DFT results

| Compound | Symmetry | System | Method | Remark | Result |
|---|---|---|---|---|---|
| diamond-cubic Ge | Fd-3m | Pd on Ge's site | DD-RSH-CAM | an unsure finite-size correction; this method missed its lab check on levels | zero-phonon energy for hole capture at a centre of charge -1 0.46 eV; Franck-Condon shift d_FC for capture of a hole by a center of charge -1 0.17 eV; ⟨ħω⟩ (h⁺ capture, initial q = -1) 22 meV; Huang–Rhys factor (lower bound) for hole capture in the -1 charge state 7.5; classical NMP hole-capture barrier (initial charge state -1) 0.13 eV; luminescence band maximum for radiative capture of a hole by the defect with charge -1 0.29 eV |
| hexagonal La₂O₃ | #164 | Si_O center, 2d site, 4 La + 3 O neighbours, mean distance 2.60 Å | DD-RSH-CAM | an unsure finite-size correction; a charge may not be stable | zero-phonon energy for hole capture at a centre of charge +5 3.85 eV; Franck-Condon shift d_FC for capture of a hole by a center of charge +5 0.90 eV; ⟨ħω⟩ (h⁺ capture, initial q = +5) 42 meV; Huang–Rhys factor (lower bound) for hole capture in the +5 charge state 21.5; classical NMP hole-capture barrier (initial charge state +5) 2.41 eV; luminescence band maximum for radiative capture of a hole by the defect with charge +5 2.95 eV |
| ferroelectric LiNbO₃ | #161 | Cuᵢ center | DD-RSH-CAM | a lower state may be missing; a charge may not be stable; the guest may have taken a host atom's site; this method missed its lab check on levels | ZPL position for electron capture by a center of charge +3 4.58 eV; reorganization energy for electron capture by the q = +3 defect 1.38 eV; mean phonon energy of the q → q − 1 electron-capture transition with q = +3 72 meV; lower-bound Huang-Rhys factor for capture of an electron by the defect with charge +3 19.1; classical barrier for nonradiative electron capture in the +3 charge state 1.84 eV; E_em (radiative e⁻ capture, initial charge +3) 3.19 eV |
| rhombohedral ZnInGaO₄ | #160 | Pt_Zn center | r2SCAN with HSE06 band edges | - | ZPL position for electron capture by a center of charge +2 1.65 eV; reorganization energy for electron capture by the q = +2 defect 1.00 eV; mean phonon energy of the q → q − 1 electron-capture transition with q = +2 52 meV; classical barrier for nonradiative electron capture in the +2 charge state 0.11 eV; full width at half maximum of the emission band at 300 K for electron capture at charge +2 0.61 eV |
| orthorhombic HfZrO₄ | #65 | Alᵢ center | DD-RSH-CAM | a lower state may be missing; this method missed its lab check on levels | zero-phonon energy for hole capture at a centre of charge +2 5.59 eV; Franck-Condon shift d_FC for capture of a hole by a center of charge +2 1.03 eV; ⟨ħω⟩ (h⁺ capture, initial q = +2) 75 meV; Huang–Rhys factor (lower bound) for hole capture in the +2 charge state 13.6; classical NMP hole-capture barrier (initial charge state +2) 5.06 eV; luminescence band maximum for radiative capture of a hole by the defect with charge +2 4.56 eV |
| ScAl7N8 | Cm | Fe on Al's site, an ordered alloy, on the 2a site with 4 N neighbours at a mean 1.91 Å | DD-RSH-CAM | this method missed its lab check on levels | zero-phonon energy for hole capture at a centre of charge -1 3.97 eV; Franck-Condon shift d_FC for capture of a hole by a center of charge -1 0.82 eV; ⟨ħω⟩ (h⁺ capture, initial q = -1) 78 meV; Huang–Rhys factor (lower bound) for hole capture in the -1 charge state 10.6; classical NMP hole-capture barrier (initial charge state -1) 3.01 eV; luminescence band maximum for radiative capture of a hole by the defect with charge -1 3.14 eV |
| 3C-SiC | F-43m | Ag on C's site | HSE06 | - | zero-phonon energy for hole capture at a centre of charge +2 1.14 eV; Franck-Condon shift d_FC for capture of a hole by a center of charge +2 0.35 eV; ⟨ħω⟩ (h⁺ capture, initial q = +2) 67 meV; classical NMP hole-capture barrier (initial charge state +2) 0.44 eV; luminescence band maximum for radiative capture of a hole by the defect with charge +2 0.79 eV; PL band width W(300 K) for hole capture by the +2 state 0.39 eV |
| hexagonal BN | - | Ni_B center | DD-RSH-CAM | this method missed its lab check on levels | ZPL position for electron capture by a center of charge 0 3.88 eV; reorganization energy for electron capture by the q = 0 defect 0.55 eV; mean phonon energy of the q → q − 1 electron-capture transition with q = 0 124 meV; classical barrier for nonradiative electron capture in the 0 charge state 5.03 eV; E_em (radiative e⁻ capture, initial charge 0) 3.33 eV; full width at half maximum of the emission band at 300 K for electron capture at charge 0 0.62 eV |
| macedonite (PbTiO₃) | - | Sb_Ti center | r2SCAN with HSE06 band edges | this method missed its lab check on levels | zero-phonon energy for hole capture at a centre of charge -1 2.08 eV; Franck-Condon shift d_FC for capture of a hole by a center of charge -1 0.95 eV; ⟨ħω⟩ (h⁺ capture, initial q = -1) 69 meV; Huang–Rhys factor (lower bound) for hole capture in the -1 charge state 13.9; classical NMP hole-capture barrier (initial charge state -1) 0.34 eV; PL band width W(300 K) for hole capture by the -1 state 0.65 eV |
| CaF2 | Fm-3m | O on F's site | HSE06 | not checked against measurements | ZPL position for electron capture by a center of charge 0 5.26 eV; reorganization energy for electron capture by the q = 0 defect 1.93 eV; mean phonon energy of the q → q − 1 electron-capture transition with q = 0 41 meV; lower-bound Huang-Rhys factor for capture of an electron by the defect with charge 0 46.5; classical barrier for nonradiative electron capture in the 0 charge state 1.44 eV; E_em (radiative e⁻ capture, initial charge 0) 3.33 eV |
| cuprite Cu₂O | - | Ru_Cu center | r2SCAN with HSE06 band edges | - | ZPL position for electron capture by a center of charge +1 1.04 eV; reorganization energy for electron capture by the q = +1 defect 0.06 eV; full width at half maximum of the emission band at 300 K for electron capture at charge +1 0.13 eV |
| cubic Sc2O3 | Ia-3 | Mo on Sc's site, on the 8a site with 6 O neighbours at a mean 2.12 Å | HSE06 | - | ZPL position for electron capture by a center of charge +2 3.18 eV; reorganization energy for electron capture by the q = +2 defect 0.99 eV; mean phonon energy of the q → q − 1 electron-capture transition with q = +2 84 meV; lower-bound Huang-Rhys factor for capture of an electron by the defect with charge +2 11.9; classical barrier for nonradiative electron capture in the +2 charge state 1.20 eV; E_em (radiative e⁻ capture, initial charge +2) 2.18 eV |
| C-type Y₂O₃ | - | Ruᵢ center | DD-RSH-CAM | a lower state may be missing; this method missed its lab check on levels | ZPL position for electron capture by a center of charge +3 4.47 eV; reorganization energy for electron capture by the q = +3 defect 1.03 eV; mean phonon energy of the q → q − 1 electron-capture transition with q = +3 62 meV; lower-bound Huang-Rhys factor for capture of an electron by the defect with charge +3 16.6; classical barrier for nonradiative electron capture in the +3 charge state 2.86 eV; E_em (radiative e⁻ capture, initial charge +3) 3.44 eV |
| AlSb | - | Hf_Al center | r2SCAN+rVV10 with HSE06 band edges + a polaron self-interaction correction | a charge may not be stable; this method missed its lab check on levels | zero-phonon energy for hole capture at a centre of charge 0 1.11 eV; Franck-Condon shift d_FC for capture of a hole by a center of charge 0 0.07 eV; PL band width W(300 K) for hole capture by the 0 state 0.14 eV |
| 2H-WSe₂ | - | Pᵢ center | HSE06 | a lower state may be missing; this method missed its lab check on levels | ZPL position for electron capture by a center of charge 0 1.14 eV; reorganization energy for electron capture by the q = 0 defect 0.08 eV; mean phonon energy of the q → q − 1 electron-capture transition with q = 0 31 meV; classical barrier for nonradiative electron capture in the 0 charge state 3.55 eV; E_em (radiative e⁻ capture, initial charge 0) 1.06 eV; full width at half maximum of the emission band at 300 K for electron capture at charge 0 0.16 eV |
| MgO | - | Auᵢ center | r2SCAN with HSE06 band edges | a lower state may be missing; a charge may not be stable | zero-phonon energy for hole capture at a centre of charge 0 5.18 eV; Franck-Condon shift d_FC for capture of a hole by a center of charge 0 1.59 eV; ⟨ħω⟩ (h⁺ capture, initial q = 0) 53 meV; classical NMP hole-capture barrier (initial charge state 0) 2.03 eV; PL band width W(300 K) for hole capture by the 0 state 0.78 eV |
| bixbyite In2O3 | Ia-3 | Ru on In's site, on the 8a site with 6 O neighbours at a mean 2.18 Å | DD-RSH-CAM | - | zero-phonon energy for hole capture at a centre of charge +1 1.99 eV; Franck-Condon shift d_FC for capture of a hole by a center of charge +1 0.82 eV; ⟨ħω⟩ (h⁺ capture, initial q = +1) 67 meV; Huang–Rhys factor (lower bound) for hole capture in the +1 charge state 12.2; classical NMP hole-capture barrier (initial charge state +1) 0.42 eV; luminescence band maximum for radiative capture of a hole by the defect with charge +1 1.17 eV |
| monoclinic InAl₇N₈ | #8 | Y_In center, atomically ordered alloy | HSE06 | - | ZPL position for electron capture by a center of charge +1 4.27 eV; reorganization energy for electron capture by the q = +1 defect 0.74 eV; mean phonon energy of the q → q − 1 electron-capture transition with q = +1 70 meV; lower-bound Huang-Rhys factor for capture of an electron by the defect with charge +1 10.6; classical barrier for nonradiative electron capture in the +1 charge state 4.22 eV; E_em (radiative e⁻ capture, initial charge +1) 3.53 eV |
| Te-I | - | Cl_Te center | DD-RSH-CAM | an unsure finite-size correction; a charge may not be stable; this method missed its lab check on levels | zero-phonon energy for hole capture at a centre of charge 0 0.28 eV; Franck-Condon shift d_FC for capture of a hole by a center of charge 0 0.28 eV; ⟨ħω⟩ (h⁺ capture, initial q = 0) 9 meV; Huang–Rhys factor (lower bound) for hole capture in the 0 charge state 31.3; classical NMP hole-capture barrier (initial charge state 0) 0.00 eV |
| ZnSe | - | Ge_Zn center | DD-RSH-CAM | a charge may not be stable | ZPL position for electron capture by a center of charge +2 1.57 eV; reorganization energy for electron capture by the q = +2 defect 0.61 eV; mean phonon energy of the q → q − 1 electron-capture transition with q = +2 25 meV; lower-bound Huang-Rhys factor for capture of an electron by the defect with charge +2 24.7; classical barrier for nonradiative electron capture in the +2 charge state 0.37 eV; E_em (radiative e⁻ capture, initial charge +2) 0.96 eV |
| zeta-Nb₂O₅ | - | W_Nb center | DD-RSH-CAM | a lower state may be missing | zero-phonon energy for hole capture at a centre of charge 0 4.07 eV; Franck-Condon shift d_FC for capture of a hole by a center of charge 0 1.01 eV; ⟨ħω⟩ (h⁺ capture, initial q = 0) 88 meV; Huang–Rhys factor (lower bound) for hole capture in the 0 charge state 11.6; classical NMP hole-capture barrier (initial charge state 0) 2.31 eV; luminescence band maximum for radiative capture of a hole by the defect with charge 0 3.06 eV |
| Si2ON2 | Cmc21 | Be on Si's site | DD-RSH-CAM | - | ZPL position for electron capture by a center of charge -1 4.94 eV; reorganization energy for electron capture by the q = -1 defect 1.25 eV; mean phonon energy of the q → q − 1 electron-capture transition with q = -1 102 meV; lower-bound Huang-Rhys factor for capture of an electron by the defect with charge -1 12.2; classical barrier for nonradiative electron capture in the -1 charge state 2.73 eV; E_em (radiative e⁻ capture, initial charge -1) 3.69 eV |
| cubic Dy2O3 | - | boron on the dysprosium site, at the 8a Wyckoff position with 6 O nearest neighbours, average distance 2.28 Å | DD-RSH-CAM | - | ZPL position for electron capture by a center of charge +1 4.52 eV; reorganization energy for electron capture by the q = +1 defect 1.33 eV; mean phonon energy of the q → q − 1 electron-capture transition with q = +1 45 meV; lower-bound Huang-Rhys factor for capture of an electron by the defect with charge +1 29.6; classical barrier for nonradiative electron capture in the +1 charge state 1.91 eV; E_em (radiative e⁻ capture, initial charge +1) 3.19 eV |
| cadmoselite (CdSe) | - | P_Se center | HSE06 | a lower state may be missing; a charge may not be stable; not checked against measurements | ZPL position for electron capture by a center of charge 0 1.12 eV; reorganization energy for electron capture by the q = 0 defect 0.31 eV; mean phonon energy of the q → q − 1 electron-capture transition with q = 0 22 meV; lower-bound Huang-Rhys factor for capture of an electron by the defect with charge 0 14.4; classical barrier for nonradiative electron capture in the 0 charge state 0.52 eV; E_em (radiative e⁻ capture, initial charge 0) 0.81 eV |
| 2H-MoS2 | P63/mmc | Re on Mo's site | r2SCAN+rVV10 with HSE06 band edges | - | zero-phonon energy for hole capture at a centre of charge 0 1.08 eV; Franck-Condon shift d_FC for capture of a hole by a center of charge 0 0.19 eV; ⟨ħω⟩ (h⁺ capture, initial q = 0) 24 meV; Huang–Rhys factor (lower bound) for hole capture in the 0 charge state 7.9; classical NMP hole-capture barrier (initial charge state 0) 1.07 eV; PL band width W(300 K) for hole capture by the 0 state 0.24 eV |
| YAl3N4 | Cm | Zn on Y's site, an ordered alloy | DD-RSH-CAM | this method missed its lab check on levels | ZPL position for electron capture by a center of charge 0 2.68 eV; reorganization energy for electron capture by the q = 0 defect 0.80 eV; mean phonon energy of the q → q − 1 electron-capture transition with q = 0 67 meV; lower-bound Huang-Rhys factor for capture of an electron by the defect with charge 0 12.1; classical barrier for nonradiative electron capture in the 0 charge state 1.09 eV; E_em (radiative e⁻ capture, initial charge 0) 1.88 eV |
| ZrO2 | P42/nmc | interstitial K | HSE06 | a lower state may be missing; the carriers may be the host's own; this method missed its lab check on levels | zero-phonon energy for hole capture at a centre of charge 0 5.08 eV; Franck-Condon shift d_FC for capture of a hole by a center of charge 0 0.45 eV; ⟨ħω⟩ (h⁺ capture, initial q = 0) 75 meV; Huang–Rhys factor (lower bound) for hole capture in the 0 charge state 6.0; classical NMP hole-capture barrier (initial charge state 0) 11.91 eV; luminescence band maximum for radiative capture of a hole by the defect with charge 0 4.63 eV |
| zinc-blende GeSi | - | Ta_Ge center | DD-RSH-CAM | - | ZPL position for electron capture by a center of charge 0 0.51 eV |
| zinc-blende GaSb | F-43m | P on Ga's site | r2SCAN+rVV10 with HSE06 band edges | an unsure finite-size correction | zero-phonon energy for hole capture at a centre of charge 0 0.51 eV |
| cristobalite-like GeSe₂ | #122 | As_Se center | HSE06 | not checked against measurements | zero-phonon energy for hole capture at a centre of charge -1 1.37 eV; Franck-Condon shift d_FC for capture of a hole by a center of charge -1 0.25 eV; ⟨ħω⟩ (h⁺ capture, initial q = -1) 30 meV; Huang–Rhys factor (lower bound) for hole capture in the -1 charge state 8.3; classical NMP hole-capture barrier (initial charge state -1) 1.22 eV; luminescence band maximum for radiative capture of a hole by the defect with charge -1 1.11 eV |
| α-Ga₂O₃ | - | Cu_Ga center | r2SCAN with HSE06 band edges | this method missed its lab check on levels | zero-phonon energy for hole capture at a centre of charge -1 2.77 eV; Franck-Condon shift d_FC for capture of a hole by a center of charge -1 0.86 eV; ⟨ħω⟩ (h⁺ capture, initial q = -1) 59 meV; Huang–Rhys factor (lower bound) for hole capture in the -1 charge state 14.5; classical NMP hole-capture barrier (initial charge state -1) 1.06 eV; PL band width W(300 K) for hole capture by the -1 state 0.59 eV |
| AlAs | - | Wᵢ center | HSE06 | a lower state may be missing; this method missed its lab check on levels | zero-phonon energy for hole capture at a centre of charge 0 1.13 eV; Franck-Condon shift d_FC for capture of a hole by a center of charge 0 0.18 eV; ⟨ħω⟩ (h⁺ capture, initial q = 0) 39 meV; Huang–Rhys factor (lower bound) for hole capture in the 0 charge state 4.7; classical NMP hole-capture barrier (initial charge state 0) 1.21 eV; luminescence band maximum for radiative capture of a hole by the defect with charge 0 0.95 eV |